Relaxed structures from a DFT study of these cases:
- an O vacancy with added 2 H near the interface of amorphous Al2O3 on ZnO(11-20)
- an O vacancy near the interface of amorphous Al2O3 on ZnO(11-20)

They can include metastable forms and reference structures, such as a clean host or a free molecule. Learned potentials proposed many of the starting structures, and made any amorphous part.

A periodic cell (Al50H2O138Zn64, charge +2), relaxed in r2SCAN:
254
Lattice="11.2082 0 0 0 10.4233 0 0 0 24.4161" pbc="T T T"
Zn 7.533 2.708 0.261
O 3.931 7.171 0.52
O 9.687 1.75 0.58
Zn 3.822 5.172 0.627
O 7.57 10.069 0.593
Zn 9.563 10.214 0.589
O 7.555 4.627 0.679
Zn 1.872 2.63 0.807
O 1.864 4.621 0.762
O 9.469 7.289 0.844
Zn 1.977 7.918 0.779
Zn 7.637 7.96 0.848
O 1.991 9.824 0.78
Zn 3.735 0.081 0.948
O 3.787 2.088 0.856
Zn 9.309 5.263 0.958
O 6.734 2.103 2.183
Zn 6.646 5.217 2.245
Zn 6.734 0.148 2.302
Zn 10.348 2.533 2.256
O 4.736 4.663 2.287
Zn 4.826 7.815 2.258
O 4.885 9.807 2.332
O 10.387 9.78 2.336
Zn 1.037 10.406 2.341
O 1.039 1.972 2.394
Zn 4.89 2.699 2.402
O 10.409 4.53 2.382
O 1.12 7.19 2.437
O 6.683 7.213 2.369
Zn 10.475 7.825 2.444
Zn 1.038 5.238 2.478
Zn 7.624 2.644 3.848
O 9.481 1.977 3.933
O 7.587 4.615 3.924
O 3.909 7.217 3.907
O 7.623 9.801 3.885
Zn 3.91 10.418 3.947
O 3.913 1.98 3.95
Zn 2.033 2.582 3.982
O 2.027 4.562 4.016
Zn 3.877 5.24 3.954
Zn 9.463 5.183 4.006
O 9.488 7.163 4.018
Zn 2.044 7.846 4.028
Zn 7.622 7.816 3.981
O 2.037 9.817 3.973
Zn 9.488 10.421 3.951
Zn 6.718 0.002 5.508
O 6.723 1.983 5.511
Zn 10.442 2.582 5.536
Zn 4.842 7.809 5.537
O 4.856 9.784 5.548
O 1.105 1.964 5.613
Zn 4.854 2.607 5.557
O 4.824 4.585 5.563
O 10.433 4.56 5.61
Zn 1.093 5.189 5.629
Zn 6.696 5.208 5.555
O 1.099 7.168 5.631
O 6.705 7.186 5.62
Zn 10.435 7.793 5.616
O 10.444 9.772 5.561
Zn 1.098 10.41 5.582
Zn 7.676 2.588 7.112
O 7.671 9.77 7.11
Zn 3.912 10.404 7.139
O 9.541 1.949 7.192
O 3.928 1.958 7.181
Zn 2.058 2.58 7.212
O 7.642 4.565 7.178
Zn 3.905 5.191 7.184
Zn 9.514 5.175 7.231
O 3.911 7.17 7.173
Zn 2.038 7.788 7.233
Zn 7.646 7.799 7.225
O 2.053 9.765 7.194
Zn 9.535 10.392 7.184
O 2.04 4.558 7.25
O 9.507 7.154 7.255
Zn 4.889 7.795 8.742
O 4.885 9.768 8.745
Zn 6.747 10.403 8.7
O 6.779 1.958 8.779
Zn 4.91 2.582 8.753
Zn 10.496 2.574 8.777
O 4.859 4.556 8.807
Zn 6.723 5.201 8.781
Zn 10.438 7.761 8.848
O 10.486 9.737 8.802
Zn 1.128 10.397 8.797
O 1.157 1.954 8.878
O 10.448 4.551 8.871
Zn 1.117 5.15 8.872
O 1.096 7.134 8.874
O 6.752 7.175 8.915
O 7.764 9.694 10.235
Zn 7.746 2.646 10.325
O 3.927 7.098 10.339
Zn 3.917 10.416 10.305
O 9.599 1.941 10.441
O 4.004 1.965 10.398
O 7.65 4.618 10.415
Zn 3.921 5.114 10.415
Zn 2.091 7.759 10.41
O 2.081 9.723 10.388
Zn 9.595 10.388 10.414
Zn 2.131 2.568 10.472
O 2.035 4.554 10.526
Zn 9.559 5.093 10.531
Zn 7.705 7.752 10.532
O 9.571 7.104 10.58
Zn 6.858 10.346 11.793
Zn 4.766 7.726 11.925
O 4.98 9.75 11.866
O 6.8 1.879 11.96
Zn 10.707 2.375 12.001
Zn 10.656 7.851 11.96
Zn 4.892 2.526 12.051
O 10.502 4.356 12.138
O 4.914 4.541 12.101
Zn 6.825 5.195 12.133
O 10.553 9.796 12.068
Zn 1.287 10.29 12.111
O 1.398 1.814 12.178
Zn 1.152 5.084 12.243
O 1.266 7.171 12.236
O 6.605 7.193 12.397
O 8.005 9.399 13.101
O 7.98 4.09 13.191
O 2.736 9.406 13.217
O 9.317 1.512 13.409
Al 7.752 2.393 13.376
O 3.765 6.788 13.418
O 3.861 1.563 13.453
O 2.473 4.162 13.455
H 9.002 6.218 13.486
Al 4.259 10.264 13.451
Al 4.016 5.03 13.594
Al 2.309 7.768 13.595
Al 9.64 4.715 13.73
Al 9.587 9.979 13.729
Al 2.251 2.343 13.834
Al 6.91 8.235 13.846
H 9.386 7.351 13.851
O 10.059 8.076 14.102
O 0.593 2.808 14.386
O 0.185 5.52 14.352
O 5.734 9.625 14.364
O 11.078 0.151 14.587
O 6.721 1.895 14.737
Al 10.412 1.871 14.849
O 4.941 4.258 14.885
O 9.527 3.604 15.136
Al 11.142 7.056 15.139
O 1.347 8.117 15.101
Al 1.303 4.332 15.265
O 7.386 7.377 15.342
Al 6.866 0.216 15.366
O 8.606 10.27 15.47
O 2.433 0.412 15.669
O 2.736 5.544 15.748
Al 1.02 9.857 15.717
O 2.536 2.983 15.778
Al 6.128 3.163 15.883
Al 3.779 4.156 16.293
O 6.899 4.789 16.348
O 4.881 7.702 16.3
Al 6.132 6.407 16.516
O 10.197 1.724 16.618
O 10.2 6.71 16.566
Al 8.599 7.436 16.679
Al 10.079 3.482 16.81
O 0.381 4.412 16.849
Al 3.159 1.506 16.87
O 4.662 2.68 16.925
Al 3.392 6.757 16.988
O 6.298 10.401 16.996
Al 9.477 0.088 17.079
O 11.141 9.674 17.186
O 7.251 2.531 17.251
O 4.631 5.427 17.454
Al 4.994 9.102 17.631
O 1.707 6.864 17.741
O 8.782 8.833 17.732
O 3.9 0.043 17.84
Al 7.483 4.173 17.881
O 7.292 6.849 17.855
Al 0.194 5.912 18.002
O 9.212 4.341 18.118
Al 6.984 1.113 18.249
O 2.155 1.618 18.43
O 3.905 7.857 18.453
O 8.666 0.703 18.61
O 2.825 4.18 18.814
Al 7.6 8.264 18.95
Al 11.101 8.997 18.854
Al 4.549 4.501 19.033
Al 1.35 3.07 19.119
O 10.646 7.269 19.11
Al 2.813 0.155 19.215
O 6.305 4.117 19.195
Al 2.375 7.667 19.189
O 6.13 9.216 19.154
O 1.629 9.245 19.317
O 10.886 2.379 19.369
O 0.394 4.736 19.381
Al 9.982 3.935 19.762
O 6.27 1.476 19.925
Al 9.69 1.245 20.078
O 10.385 9.929 20.181
O 8.636 2.766 20.265
O 2.179 6.63 20.502
O 8.138 7.75 20.515
Al 5.686 10.295 20.517
Al 6.975 3.114 20.563
Al 2.379 4.819 20.71
Al 9.778 6.952 20.673
O 3.892 10.323 20.671
O 4.234 4.742 20.767
O 1.823 3.061 20.865
O 9.473 5.216 20.904
O 6.876 4.394 21.797
O 11.039 7.628 21.76
O 6.641 9.659 21.853
O 1.375 0.187 22.021
O 10.132 1.175 21.952
Al 10.879 9.93 21.956
Al 5.294 5.092 22.129
Al 1.657 1.991 22.21
O 5.454 6.853 22.151
Al 1.599 7.091 22.17
Al 7.097 7.789 22.152
O 1.857 5.269 22.388
Al 3.117 10.12 22.371
Al 8.659 4.938 22.53
O 2.923 8.28 22.535
O 3.298 1.586 22.736
O 8.496 6.794 22.766
O 8.762 3.275 23.075
Al 10.113 2.268 23.36
Al 4.571 7.931 23.422
O 10.169 9.224 23.437
O 0.666 2.805 23.478
O 4.619 4.178 23.504
O 6.126 1.581 23.618
O 10.291 5.303 23.596
Al 10.228 7.365 23.566
O 4.515 9.814 23.577
Al 6.36 10.171 23.625
Al 4.557 2.401 23.686
Al 0.837 5.048 23.776
O 6.391 8.249 23.827
O 0.865 6.975 23.92

A periodic cell (Al50H2O138Zn64, charge +2), relaxed in r2SCAN:
254
Lattice="11.2082 0 0 0 10.4233 0 0 0 24.4161" pbc="T T T"
Zn 7.523 2.709 0.262
O 3.919 7.176 0.532
O 9.67 1.753 0.586
Zn 3.813 5.176 0.63
O 7.559 10.072 0.606
Zn 9.551 10.218 0.599
O 7.546 4.626 0.684
Zn 1.86 2.631 0.806
O 1.858 4.625 0.761
Zn 1.968 7.92 0.787
O 1.981 9.824 0.792
O 3.774 2.09 0.861
O 9.461 7.289 0.859
Zn 7.629 7.96 0.856
Zn 3.724 0.083 0.955
Zn 9.299 5.262 0.958
O 6.72 2.099 2.184
Zn 6.636 5.217 2.244
Zn 6.722 0.144 2.313
Zn 10.337 2.532 2.256
O 4.728 4.662 2.288
Zn 4.816 7.814 2.27
O 4.873 9.803 2.341
O 10.376 9.778 2.347
Zn 1.025 10.405 2.348
O 1.026 1.969 2.39
Zn 4.879 2.697 2.402
O 10.402 4.529 2.381
O 1.113 7.189 2.45
O 6.673 7.212 2.377
Zn 1.029 5.238 2.469
Zn 10.468 7.825 2.455
Zn 7.612 2.637 3.843
O 3.901 1.97 3.947
O 9.467 1.97 3.931
O 7.583 4.608 3.915
O 3.906 7.213 3.929
O 7.611 9.795 3.898
Zn 2.025 2.574 3.972
O 2.026 4.554 3.999
Zn 3.872 5.237 3.952
Zn 9.456 5.179 4.001
O 9.483 7.159 4.032
Zn 2.041 7.843 4.037
Zn 7.616 7.812 3.984
O 2.026 9.81 3.98
Zn 3.901 10.409 3.958
Zn 9.474 10.416 3.959
O 6.708 1.967 5.499
Zn 4.843 2.595 5.55
Zn 10.43 2.574 5.527
Zn 6.693 5.201 5.54
Zn 6.703 10.411 5.524
O 1.087 1.951 5.595
O 4.824 4.574 5.556
O 10.432 4.553 5.602
Zn 1.087 5.185 5.598
O 1.1 7.162 5.649
O 6.702 7.176 5.623
Zn 4.837 7.797 5.565
Zn 10.434 7.786 5.627
O 4.841 9.771 5.563
O 10.429 9.763 5.572
Zn 1.083 10.399 5.585
Zn 7.66 2.566 7.098
O 7.653 4.544 7.147
O 7.651 9.758 7.133
O 3.909 1.943 7.167
O 9.525 1.936 7.178
Zn 2.042 2.561 7.187
O 2.045 4.54 7.203
Zn 3.907 5.178 7.172
Zn 9.514 5.166 7.218
O 3.917 7.155 7.216
Zn 2.046 7.779 7.246
Zn 7.656 7.788 7.218
O 2.035 9.751 7.2
Zn 3.899 10.387 7.157
Zn 9.513 10.379 7.191
O 9.523 7.143 7.279
O 6.749 1.927 8.745
Zn 4.889 2.564 8.737
Zn 6.729 5.176 8.736
Zn 6.719 10.371 8.736
O 1.122 1.921 8.836
Zn 10.47 2.56 8.762
O 4.867 4.543 8.793
Zn 1.115 5.156 8.79
Zn 4.888 7.772 8.804
O 4.856 9.741 8.763
O 10.445 9.723 8.821
Zn 1.093 10.363 8.797
O 10.458 4.542 8.866
O 1.134 7.13 8.924
O 6.757 7.146 8.892
Zn 10.464 7.752 8.873
Zn 7.689 2.573 10.314
O 7.691 9.685 10.306
Zn 3.9 10.359 10.344
O 3.99 1.919 10.365
O 9.556 1.927 10.413
Zn 2.13 2.485 10.404
O 2.108 4.491 10.375
O 7.658 4.551 10.354
Zn 3.969 5.16 10.396
Zn 2.16 7.759 10.449
O 2.031 9.71 10.405
Zn 9.524 10.364 10.427
Zn 9.536 5.105 10.494
O 4.008 7.133 10.485
Zn 7.71 7.731 10.492
O 9.598 7.101 10.6
O 6.735 1.816 11.941
O 4.878 9.734 11.935
Zn 6.749 10.232 11.934
Zn 10.61 2.368 11.977
Zn 4.85 2.512 12.023
Zn 1.201 4.901 11.983
Zn 6.768 5.125 12.016
Zn 10.607 7.871 12.043
O 1.302 1.886 12.139
O 4.863 4.539 12.101
Zn 4.955 7.752 12.132
O 10.497 9.815 12.083
Zn 1.213 10.335 12.109
O 10.489 4.4 12.161
O 6.86 7.09 12.328
O 1.19 7.048 12.36
O 7.898 4.026 13.119
O 2.605 9.448 13.211
O 7.93 9.401 13.202
O 9.283 1.549 13.404
O 3.719 1.646 13.366
Al 7.668 2.334 13.354
O 2.392 4.255 13.443
H 8.921 6.184 13.433
O 3.764 6.829 13.446
Al 4.115 10.345 13.518
Al 3.987 5.066 13.608
H 0.52 6.009 13.565
Al 2.294 7.799 13.623
Al 9.468 4.662 13.668
Al 7.96 7.68 13.707
Al 2.169 2.416 13.794
Al 9.543 10.015 13.778
O 9.844 8.118 14.079
O 0.541 2.9 14.394
O 0.127 5.671 14.405
O 5.424 9.928 14.526
O 11.058 0.224 14.578
O 6.743 1.906 14.771
Al 10.375 1.922 14.848
O 4.927 4.267 14.87
O 9.484 3.683 15.13
O 1.254 8.174 15.088
Al 10.956 7.27 15.161
Al 6.794 0.149 15.337
Al 1.324 4.364 15.309
O 7.502 7.272 15.384
O 8.59 10.31 15.491
O 2.41 0.455 15.653
O 2.738 5.572 15.735
Al 0.993 9.922 15.708
O 2.521 3.023 15.768
Al 6.127 3.148 15.893
Al 3.79 4.174 16.287
O 4.909 7.695 16.317
O 6.872 4.782 16.364
Al 6.165 6.427 16.487
O 10.168 1.787 16.614
O 10.195 6.74 16.613
Al 10.043 3.541 16.803
O 0.342 4.476 16.816
Al 8.596 7.426 16.789
Al 3.165 1.517 16.858
O 4.646 2.687 16.912
Al 3.417 6.775 17.005
O 6.354 10.369 17.04
Al 9.445 0.133 17.083
O 11.109 9.71 17.17
O 7.23 2.542 17.285
O 4.607 5.42 17.467
Al 5.009 9.124 17.608
O 1.72 6.874 17.74
O 3.903 0.062 17.823
O 8.788 8.845 17.801
Al 7.451 4.179 17.904
O 7.263 6.859 17.901
Al 0.208 5.943 18.006
O 9.183 4.367 18.127
Al 6.983 1.113 18.264
O 2.152 1.632 18.422
O 3.896 7.893 18.451
O 8.671 0.733 18.627
O 2.807 4.189 18.846
Al 11.07 9.025 18.847
Al 4.532 4.515 19.05
Al 7.569 8.283 18.993
Al 1.344 3.069 19.141
O 10.657 7.286 19.121
Al 2.812 0.162 19.197
O 6.281 4.125 19.22
Al 2.366 7.691 19.187
O 6.1 9.216 19.191
O 1.61 9.268 19.295
O 10.88 2.389 19.389
O 0.379 4.741 19.361
Al 9.971 3.949 19.763
O 6.267 1.481 19.946
Al 9.682 1.259 20.096
O 10.375 9.941 20.194
O 8.629 2.785 20.279
O 2.163 6.649 20.5
O 8.136 7.76 20.544
Al 5.669 10.305 20.535
Al 6.964 3.118 20.577
Al 2.372 4.833 20.715
Al 9.78 6.967 20.676
O 3.872 10.336 20.672
O 4.222 4.762 20.783
O 1.807 3.074 20.885
O 9.473 5.233 20.912
O 6.869 4.403 21.809
O 11.028 7.644 21.772
O 6.628 9.666 21.871
O 1.36 0.191 22.038
O 10.118 1.179 21.966
Al 10.865 9.932 21.967
Al 5.287 5.101 22.141
Al 1.643 1.994 22.221
O 5.445 6.861 22.167
Al 1.589 7.104 22.173
Al 7.088 7.796 22.172
O 1.845 5.284 22.39
Al 3.104 10.127 22.374
Al 8.65 4.947 22.534
O 2.914 8.287 22.543
O 3.287 1.592 22.742
O 8.479 6.796 22.795
O 8.755 3.285 23.083
Al 10.102 2.274 23.369
Al 4.559 7.938 23.433
O 0.655 2.809 23.488
O 4.611 4.181 23.512
O 10.154 9.227 23.45
O 6.115 1.586 23.626
O 10.285 5.311 23.602
Al 10.216 7.369 23.578
O 4.501 9.822 23.585
Al 6.348 10.176 23.639
Al 4.545 2.405 23.691
Al 0.829 5.058 23.778
O 6.375 8.257 23.846
O 0.855 6.983 23.929

A periodic cell (Al50H2O138Zn64), relaxed in r2SCAN:
254
Lattice="11.2082 0 0 0 10.4233 0 0 0 24.4161" pbc="T T T"
Zn 7.542 2.72 0.263
O 3.932 7.183 0.516
O 9.671 1.76 0.574
O 7.55 4.664 0.617
Zn 3.821 5.188 0.633
O 7.568 10.092 0.586
Zn 9.559 10.226 0.595
O 1.869 4.637 0.749
O 1.987 9.844 0.737
Zn 1.881 2.649 0.805
O 9.473 7.306 0.846
Zn 1.986 7.935 0.785
O 3.792 2.098 0.851
Zn 7.643 7.988 0.859
Zn 3.728 0.094 0.967
Zn 9.3 5.285 0.965
O 6.741 2.118 2.139
Zn 6.653 5.223 2.215
Zn 6.734 0.162 2.308
Zn 10.352 2.536 2.25
O 4.747 4.667 2.269
Zn 4.832 7.82 2.274
O 4.89 9.81 2.322
O 10.39 9.784 2.322
Zn 1.04 10.406 2.325
O 1.037 1.968 2.363
Zn 4.898 2.706 2.402
O 10.412 4.533 2.354
O 1.128 7.198 2.422
O 6.686 7.216 2.352
Zn 1.034 5.249 2.47
Zn 10.483 7.833 2.455
Zn 7.62 2.636 3.831
O 3.913 1.964 3.919
O 9.471 1.964 3.898
O 7.59 4.606 3.875
Zn 3.886 5.233 3.948
O 3.916 7.208 3.905
O 2.04 9.806 3.939
O 7.62 9.792 3.869
Zn 9.485 10.412 3.95
Zn 2.038 2.568 3.957
O 2.039 4.546 3.971
Zn 9.463 5.174 3.995
O 9.491 7.152 4.003
Zn 2.054 7.838 4.029
Zn 7.625 7.809 3.976
Zn 3.914 10.405 3.959
O 1.087 1.93 5.549
O 6.71 1.951 5.461
Zn 4.847 2.58 5.543
Zn 10.431 2.557 5.511
O 4.834 4.558 5.535
Zn 6.703 5.185 5.524
O 10.437 9.744 5.543
O 4.851 9.755 5.547
Zn 6.714 10.395 5.515
O 10.439 4.535 5.575
Zn 1.096 5.168 5.585
O 1.105 7.144 5.611
O 6.71 7.16 5.593
Zn 4.844 7.781 5.561
Zn 10.439 7.768 5.618
Zn 1.092 10.379 5.562
O 3.907 1.917 7.142
O 9.515 1.908 7.139
Zn 2.041 2.539 7.146
Zn 7.653 2.542 7.08
O 7.656 4.52 7.126
O 7.653 9.734 7.12
O 2.054 4.516 7.177
Zn 9.52 5.143 7.203
Zn 3.917 5.158 7.165
O 3.922 7.135 7.198
Zn 2.049 7.753 7.221
Zn 7.657 7.762 7.203
O 2.041 9.726 7.168
Zn 3.905 10.362 7.153
Zn 9.518 10.352 7.172
O 9.525 7.119 7.253
O 6.734 1.897 8.72
Zn 4.879 2.544 8.717
Zn 10.454 2.537 8.724
Zn 6.733 5.155 8.721
Zn 6.72 10.342 8.726
O 1.103 1.891 8.777
O 4.87 4.521 8.789
Zn 1.117 5.137 8.763
Zn 4.889 7.75 8.792
O 4.853 9.72 8.767
O 10.439 9.697 8.809
Zn 1.089 10.334 8.763
O 10.46 4.514 8.853
O 1.134 7.11 8.895
O 6.757 7.124 8.872
Zn 10.46 7.723 8.855
Zn 2.129 2.494 10.296
Zn 7.654 2.564 10.284
O 7.671 9.661 10.327
Zn 3.899 10.349 10.343
O 3.983 1.91 10.361
O 9.513 1.903 10.368
O 2.115 4.485 10.364
O 7.647 4.54 10.361
Zn 3.981 5.154 10.392
Zn 2.179 7.754 10.389
O 2.024 9.702 10.394
Zn 9.507 10.344 10.396
Zn 9.531 5.091 10.467
O 4.022 7.128 10.495
Zn 7.704 7.701 10.469
O 9.588 7.08 10.595
O 6.728 1.811 11.945
Zn 10.54 2.386 11.908
Zn 1.178 4.986 11.925
Zn 6.726 10.224 11.926
O 1.232 1.882 12.022
Zn 4.85 2.522 12.002
Zn 6.767 5.131 12.015
Zn 10.619 7.871 12
O 4.85 9.743 11.974
O 4.861 4.545 12.128
Zn 4.956 7.752 12.133
O 10.445 9.811 12.095
Zn 1.171 10.308 12.064
O 10.479 4.394 12.176
O 1.172 7.038 12.4
O 6.875 7.102 12.366
O 7.885 4.023 13.145
O 2.553 9.471 13.236
O 3.654 1.663 13.34
Al 7.671 2.326 13.348
O 7.845 9.464 13.325
O 9.295 1.552 13.413
O 2.385 4.258 13.428
Al 2.092 2.457 13.518
O 3.759 6.841 13.467
Al 4.066 10.364 13.54
Al 3.978 5.072 13.63
H 0.552 5.965 13.598
H 8.908 6.168 13.559
Al 2.284 7.807 13.629
Al 9.463 4.655 13.675
Al 7.949 7.702 13.731
Al 9.536 10.024 13.792
O 9.812 8.126 14.08
O 0.615 2.853 14.417
O 0.141 5.641 14.433
O 11.069 0.213 14.588
O 5.343 9.966 14.592
O 6.757 1.887 14.769
Al 10.407 1.915 14.85
O 4.912 4.238 14.885
O 9.523 3.657 15.124
Al 10.941 7.253 15.134
O 1.237 8.162 15.101
Al 6.811 0.109 15.293
Al 1.352 4.319 15.354
O 7.495 7.298 15.412
O 8.618 10.32 15.523
O 2.765 5.573 15.723
Al 1.004 9.911 15.723
O 2.439 0.395 15.768
Al 6.132 3.132 15.884
O 2.476 3.063 16.025
Al 3.806 4.17 16.327
O 4.919 7.692 16.318
O 6.869 4.784 16.362
Al 6.178 6.435 16.495
O 10.2 1.789 16.625
O 10.196 6.757 16.611
Al 10.044 3.538 16.808
O 0.32 4.495 16.825
Al 8.605 7.446 16.799
Al 3.157 1.541 16.906
O 4.689 2.685 16.939
Al 3.422 6.78 16.991
O 6.386 10.349 17.024
Al 9.465 0.145 17.096
O 11.114 9.713 17.189
O 7.26 2.543 17.275
O 4.608 5.428 17.492
Al 5.016 9.148 17.592
O 1.728 6.863 17.741
O 8.801 8.849 17.826
O 3.962 0.107 17.893
Al 7.451 4.178 17.898
O 7.276 6.857 17.912
Al 0.205 5.947 18
O 9.18 4.369 18.13
Al 6.987 1.111 18.243
O 3.89 7.919 18.431
O 2.162 1.625 18.495
O 8.676 0.742 18.632
O 2.813 4.201 18.891
Al 11.077 9.025 18.852
Al 7.572 8.286 18.997
Al 4.541 4.515 19.064
O 10.663 7.287 19.126
Al 2.829 0.154 19.228
Al 1.349 3.076 19.158
O 6.291 4.123 19.223
Al 2.372 7.687 19.179
O 6.105 9.215 19.192
O 1.617 9.262 19.309
O 10.883 2.398 19.395
O 0.376 4.749 19.364
Al 9.973 3.957 19.765
O 6.276 1.484 19.938
Al 9.687 1.266 20.097
O 10.382 9.947 20.195
O 8.636 2.788 20.283
O 2.186 6.654 20.502
O 8.144 7.767 20.545
Al 5.676 10.31 20.529
Al 6.973 3.118 20.581
Al 2.392 4.837 20.725
Al 9.785 6.969 20.682
O 3.886 10.329 20.7
O 4.243 4.766 20.798
O 1.798 3.093 20.906
O 9.474 5.237 20.916
O 6.882 4.41 21.808
O 11.043 7.651 21.764
O 6.644 9.676 21.861
O 1.369 0.197 22.035
O 10.129 1.184 21.962
Al 10.876 9.94 21.963
Al 1.648 1.999 22.227
Al 5.307 5.11 22.151
O 5.462 6.87 22.161
Al 1.603 7.114 22.172
Al 7.103 7.809 22.171
O 1.858 5.298 22.393
Al 3.112 10.134 22.393
O 2.927 8.293 22.541
Al 8.657 4.955 22.55
O 3.293 1.601 22.74
O 8.498 6.811 22.782
O 8.769 3.286 23.066
Al 10.113 2.28 23.365
Al 4.575 7.949 23.43
O 10.159 9.236 23.437
O 0.66 2.813 23.487
O 4.621 4.189 23.51
O 6.126 1.599 23.589
O 10.294 5.321 23.595
Al 10.227 7.381 23.575
O 4.517 9.83 23.583
Al 6.359 10.191 23.627
Al 4.559 2.414 23.685
Al 0.836 5.077 23.78
O 6.392 8.268 23.834
O 0.864 6.998 23.92
